First-principles data

hexagonal AlMo₂Nb₂C₃ (space group P6₃/mmc, no. 194), face: (0 0 1), rich: C by r2SCAN -> surface formation energy of the most stable termination of the (001) facet at the upper limit of the carbon chemical potential 2.24 J m-2, Φ of the (001) surface (lowest-energy termination, C-rich limit) 4.58 eV
Nb4AlC3 (space group P63/mmc), face: (0 0 1), rich: C by r2SCAN -> surface formation energy of the most stable termination of the (001) facet at the upper limit of the carbon chemical potential 2.20 J m-2, Φ of the (001) surface (lowest-energy termination, C-rich limit) 4.27 eV